First-principles data

formula, space group, case, functional, result
ZnBaSe2(101), P4_2/m, film 4.3 angstroms in thickness, r²SCAN, calculated band gap 2.6 eV
VFrTe2, C2/c, -, r2SCAN+D3(BJ)-ATM, largest atomic spin magnetic moment 2.099 μ_B